Calculated properties

At the the learned potential PET-OMATPES, at its own relaxed structure and not DFT's level, W3Ni3Si2C in #189 shows an equilibrium volume predicted by a machine-learned interatomic potential of 11.81 Å³/atom, a formation energy ΔEf with structures relaxed and evaluated by a machine-learned interatomic potential of -0.037 eV/atom and a ML-potential decomposition energy (negative if stable, all structures relaxed with the same potential) of 306 meV per atom. At the r2SCAN+rVV10 level, Hg3Al2Te6 in #5 shows a density ρ of 6.48 g/cm^3, a decomposition energy ΔEd (compound minus competing phases) of 15 meV per atom and an E_coh of 2.58 eV/atom.